Simulation summary

Within r2SCAN, AuScAs2O7 (C2) is found to have a mean net atomic charge of Au from Bader analysis of 0.57 e, a mean net atomic charge of Sc from Bader analysis of 2.21 e, a mean net atomic charge of As from Bader analysis of 2.86 e and a mean net atomic charge of O from Bader analysis of -1.22 e.